- zinc-blende BN, ε_biax = +1% in the (111) plane: r2SCAN hole effective mass (harmonic mean over directions) 0.503 mₑ, strain-induced change in total energy 3.591 meV atom⁻¹, average in-plane stress (tensile positive) 10.29 GPa
- zinc-blende ZnS (F-43m): LDA hole effective mass (harmonic mean over directions) 0.347 mₑ; vs measured: hole mass = 0.59 m_e (zincblende, 300 K)
- trigonal HgZn2S3 (P3m1, #156): PBEsol hole effective mass (harmonic mean over directions) 0.278 mₑ, isotropic shear modulus μ (Hill approximation) 25.71 GPa, modulus of elasticity (Hill average) 68.74 GPa, C11 105.7 GPa, C12 48.95 GPa
- wurtzite AlN (P6_3mc, #186), (0001) plane strained biaxially by +4.5%, remaining dimensions unchanged: LDA (VWN) hole effective mass (harmonic mean over directions) 0.618 mₑ
- beta-SiC: PBE hole effective mass (harmonic mean over directions) 0.507 mₑ; vs measured: hole mass = 0.45 m_e (3C)
- rhombohedral ScAlN2 (R-3m, #166), ε_biax = -0.8% in the (0001) plane: PBEsol hole effective mass (harmonic mean over directions) 0.475 mₑ, strain-induced change in total energy 2.359 meV atom⁻¹, average in-plane stress (tensile positive) -4.679 GPa
- rhombohedral NaYSe2 (R-3m, #166): PW91 hole effective mass (harmonic mean over directions) 0.431 mₑ
- HfPtSi (F-43m): vdW-DF-cx hole effective mass (harmonic mean over directions) 0.455 mₑ
- rock-salt KH: PBEsol hole effective mass (harmonic mean over directions) 1.090 mₑ, isotropic shear modulus μ (Hill approximation) 11.17 GPa, modulus of elasticity (Hill average) 26.79 GPa, C11 32.21 GPa, C12 6.17 GPa
- hawleyite (CdS), (001) plane strained biaxially by -3.6%, remaining dimensions unchanged: revTPSS hole effective mass (harmonic mean over directions) 0.311 mₑ, strain-induced change in total energy 27.74 meV atom⁻¹, average in-plane stress (tensile positive) -4.942 GPa; vs measured: unstrained CdS (wurtzite, zincblende): hole mass = 0.8 m_e (300 K)
- zinc-blende CdTe (F-43m), +0.5% biaxial strain in the (001) plane: PBEsol hole effective mass (harmonic mean over directions) 0.132 mₑ, strain-induced change in total energy 0.172 meV atom⁻¹, average in-plane stress (tensile positive) 0.198 GPa; vs measured: unstrained CdTe (F-43m): hole mass = 0.63 m_e
- β-SrCN2: mBJ hole effective mass (harmonic mean over directions) 1.066 mₑ
- MgZnO2 (P-4m2), +2% biaxial strain in the (100) plane, other dimensions held: PBE+rVV10L hole effective mass (harmonic mean over directions) 0.762 mₑ, strain-induced change in total energy 7.997 meV atom⁻¹, average in-plane stress (tensile positive) 5.323 GPa
- cubic TiCoBi (F-43m, #216): WC hole effective mass (harmonic mean over directions) 0.664 mₑ
- periclase (MgO), ε_[001] = +1.6%, uniaxial: rev-vdW-DF2 hole effective mass (harmonic mean over directions) 0.851 mₑ, strain-induced change in total energy 1.735 meV atom⁻¹, uniaxial tensile stress (negative in compression) 3.588 GPa
- cristobalite-type BAsO4 (I-4), at 3 GPa: PBEsol (remark: doubtful) hole effective mass (harmonic mean over directions) 2.344 mₑ